Calculated properties

- bare Cu(110) versus amorphous SiO2 with 4.1 OH per nm², initial uptake of RuO4 with no inhibitor, precursor at 10 Pa: transition-state theory on optB88-vdW//r2SCAN+rVV10 (no better than guessing on published processes) (remark: r2SCAN+rVV10 missed its lab check on sticking probabilities; first steps on ideal surfaces, not a film's selectivity; one patch of a glass that a learned potential made; the limits are for a further step that takes 1 s or no time; the slab has a lower form; this approach missed its lab check on selectivity; uptake on Cu(110) may be too high) lower limit of log_10[R$_{uptake}$(Cu(110))/R$_{uptake}$(SiO$_{2}$)] at 150 °C 10.1, lower limit of log_10[R$_{uptake}$(Cu(110))/R$_{uptake}$(SiO$_{2}$)] at 250 °C 9.0, lower limit of log_10[R$_{uptake}$(Cu(110))/R$_{uptake}$(SiO$_{2}$)] at 350 °C 8.2, upper limit of log10 of the uptake rate on Cu(110) over that on SiO$_{2}$ at 150 °C 22.2, upper limit of log10 of the uptake rate on Cu(110) over that on SiO$_{2}$ at 250 °C 21.1, upper limit of log10 of the uptake rate on Cu(110) over that on SiO$_{2}$ at 350 °C 20.3